{"compound": "Pb2SnS2Te", "space_group": "P-3m1", "system": "(10-10) surface, 3.7 Å film", "method": "r2SCAN meta-GGA", "remark": "doubtful: the cell's symmetry or starting geometry may have kept it from a lower structure", "specific surface energy [J m⁻²]": 0.4}
{"compound": "magnesium oxide", "space_group": "#186", "system": "(11-20)-oriented surface, 4.9 Å thick film", "measured": "MgO (Fm-3m): ionisation energy 6.7 eV (MIES)", "method": "DFT-LDA", "valence band maximum below the vacuum level [eV]": 5.6}
{"compound": "Ni12VSb3", "space_group": "#123", "system": "aluminum-for-nickel substitution (site 5 of 5), Al doping level: 8.33%", "method": "N12", "electronic density of states near the Fermi level (within about 0.4 eV) [states/eV per atom]": 0.776}
{"compound": "PtSn3S6Se2", "space_group": "#156", "system": "neutral antisite platinum on the sulfur sublattice (site 2 of 6), vs. pure elements, 36 atoms/cell", "method": "r²SCAN+D3(BJ)", "defect formation enthalpy ΔHf [eV]": 1.4}
{"compound": "Bi6AgPt", "space_group": "#148", "method": "PET-MAD-S 1.6 (machine-learned potential)", "remark": "doubtful: it relaxed to a cell whose proportions differ from the given one's by over 8%", "frequency of the lowest Γ-point optical mode (negative values denote imaginary frequencies) [cm^-1]": 32.57}
{"compound": "CrSc2SbO8", "space_group": "#65", "system": "hafnium-for-scandium substitution, on 1 of 8 sublattice sites", "method": "r²SCAN+rVV10", "energy of substitution [eV]": -1.7}
{"compound": "SrCa2Nb3O9", "space_group": "P-3m1", "method": "vdW-DF-C09", "remark": "doubtful: it includes the strain energy of another functional's geometry", "excess enthalpy over a mechanical mixture of Pm-3m SrNbO3 and Pm-3m CaNbO3 [meV atom⁻¹]": 0.756}
{"compound": "Ru4LaB4", "space_group": "#86", "system": "calcium-for-lanthanum substitution, on 1 of 4 sublattice sites", "method": "r2SCAN meta-GGA", "electronic density of states near the Fermi level (within about 0.4 eV) [states/eV per atom]": 0.530}
{"compound": "AuGa", "space_group": "P63/mmc", "system": "(11-20) surface, 5.8 Å film", "method": "r2SCAN meta-GGA", "vacuum work function [eV]": 4.4}
{"compound": "TaPd9Sb2", "space_group": "P4/mmm", "system": "neutral Ta-on-Sb antisite, 24-atom cell, from the pure elements", "method": "r²SCAN+SOC", "remark": "doubtful: it includes the strain energy of another functional's geometry", "defect formation enthalpy ΔHf [eV]": 0.1}
{"compound": "GaSF", "space_group": "P3m1", "system": "sheet, 1 layer", "method": "r²SCAN+D3(BJ)", "formation energy from the elements [eV/atom]": -1.5}
{"compound": "2H-copper aluminum oxide", "system": "(10-10)-oriented surface, 9.9 Å thick film", "method": "BEEF-vdW", "valence band maximum below the vacuum level [eV]": 5.1}
{"compound": "GaTaOBr4", "space_group": "#1", "method": "rev-vdW-DF2", "V/N [Å³/atom]": 26}
{"compound": "MnRh2Ga", "space_group": "Fm-3m", "system": "Ni substituting for Mn, 25% Ni", "method": "DFT-LDA", "electronic density of states near the Fermi level (within about 0.4 eV) [states/eV per atom]": 0.750, "spin polarisation near the Fermi level [%]": 29.02, "total magnetization of the cell [Bohr magnetons]": 13.71, "highest spin moment of any atom [Bohr magnetons]": 3.277}
{"compound": "magnesium iodide", "space_group": "#166", "system": "two-dimensional crystal, 2 ML", "method": "HSE06+D3", "cleavage energy Ecl [J m⁻²]": 0.1}
{"compound": "Ga2Au5Ge2", "space_group": "#12", "system": "silicon-for-gallium substitution, on 1 of 6 sublattice sites", "method": "r2SCAN meta-GGA", "lattice parameter along the a axis [Å]": 12.83, "lattice parameter b [Å]": 3.982, "lattice parameter c [Å]": 8.525, "avg. dopant–NN distance (10 neighbors) [Å]": 2.862, "relative change in mean atomic volume [%]": 0.667}
{"compound": "Rh4Pt5", "system": "(110) film, about 12 Å thick ({100} on the underlying cubic axes)", "method": "MS1", "vacuum work function [eV]": 5.5}
{"compound": "CoAs2O6", "space_group": "#162", "system": "(10-11)-oriented surface, 12.1 Å thick film", "method": "r²SCAN+rVV10", "remark": "not the ground state", "calculated band gap [eV]": 1.7}
{"compound": "delta′-Ti2N", "space_group": "I41/amd", "method": "HSE06 hybrid DFT", "electronic density of states near the Fermi level (within about 0.4 eV) [states/eV per atom]": 0.302}
{"compound": "iodine", "space_group": "#5", "system": "neutral iodine vacancy (site 1 of 4), supercell of 24 atoms", "method": "DFT-LDA", "total magnetization of the cell [Bohr magnetons]": 0.960, "highest spin moment of any atom [Bohr magnetons]": 0.191}
{"compound": "Ni4NbTi3", "space_group": "#107", "method": "PET-OMat-S (machine-learned potential)", "formation energy from the elements [eV/atom]": -0.3}
{"compound": "TiScN", "space_group": "#62", "system": "(100)-oriented surface, 10.6 Å thick film", "method": "r2SCAN meta-GGA", "nearest-neighbor distance averaged over all atoms [Å]": 2.105, "height difference between the highest and lowest nuclei in the film [Å]": 9.963, "shortest nearest-neighbor distance [Å]": 2.005}
{"compound": "TaNa2RbSe4", "space_group": "#121", "system": "(100)-oriented surface, 15.1 Å thick film", "method": "DFT (PBEsol)", "electron affinity χ [eV]": 3.9}
{"compound": "NiAs-type BaO", "space_group": "P63/mmc", "system": "(10-10) surface, 9.7 Å film", "method": "rigid-ion Morse (force field)", "specific surface energy [J m⁻²]": 0.8}
{"compound": "Ca2MgO3", "space_group": "P-3m1", "method": "rigid-ion Morse (force field)", "V/N [Å³/atom]": 12}
{"compound": "Nb3Ru", "space_group": "Fm-3m", "system": "neutral C interstitial, 32-atom cell", "method": "DFT (PBEsol)", "electronic density of states near the Fermi level (within about 0.4 eV) [states/eV per atom]": 0.603}
{"compound": "YZrP2", "space_group": "R-3m", "system": "(10-10) surface, 8.8 Å film", "method": "HSE06 hybrid DFT", "vacuum work function [eV]": 3.9}
{"compound": "FeZr3N", "space_group": "#63", "method": "HSE06 hybrid DFT", "calculated band gap [eV]": 0.0}
{"compound": "ZrSeTe", "space_group": "#11", "method": "r²SCAN+D3(BJ)", "calculated HOMO-LUMO energy gap ΔEHL [eV]": 0.000}
{"compound": "Co5Mn", "space_group": "#123", "system": "(101)-oriented surface, 11.9 Å thick film", "method": "SevenNet-0 (machine-learned potential)", "specific surface energy [J m⁻²]": 2.3}
{"compound": "In4Au3Sb2", "space_group": "#156", "system": "neutral interstitial indium, supercell of 36 atoms", "method": "HSE06 hybrid DFT", "electronic density of states near the Fermi level (within about 0.4 eV) [states/eV per atom]": 0.279}
{"compound": "ZrFeNiSi2", "space_group": "I-4m2", "method": "DFT (PBEsol)", "electronic density of states near the Fermi level (within about 0.4 eV) [states/eV per atom]": 0.639}